DFT results

Task: estimate the LDA result for C2SiTaTi2 [P-6m2] (+1.6% uniaxial deformation along [11-20]).
Answer: volume 12 Å³ per atom

Task: estimate the SevenNet-0 (machine-learned potential) result for Co3Ni5Sn4Ti4 [P-43m].
Answer: volume 14 Å³ per atom

Task: estimate the r2SCAN result for NbSe8TaW2 [Pm].
Answer: volume 21 Å³ per atom

Q: What does PET-OMat-S (machine-learned potential) give for Cu3TaTe4 [P-43m]?
A: The volume is 27 Å³ per atom.